DFT results

## gamma-MoC (P-6m2), at 10 GPa
DFT (PBEsol) results
relative change in volume ΔV/V_0: -2.529 %

## CaSb2Zn2 (P-3m1), external pressure of 1.5 GPa
DFT (r2SCAN) results
relative change in volume ΔV/V_0: -2.799 %

## ferroelectric LiNbO3, external pressure of 8 GPa
DFT (PBEsol) results
relative change in volume ΔV/V_0: -5.807 %

## Be2MgN2 (P-3m1), external pressure of 4.5 GPa
DFT (PBEsol) results
relative change in volume ΔV/V_0: -2.218 %